Compound	Symmetry	Theory	Remark	Energy of mixing from Mg3B2S6 and Mg3Al2S6 in the Pnnm structure [meV/atom]
AlMg6B3S12	Pm	PBE0	doubtful: it includes the strain energy of another functional's geometry	8.888